- Cu2Te2S in C2/m: r2SCAN min. optical phonon freq. at Γ (imag. as negative) 43.66 1/cm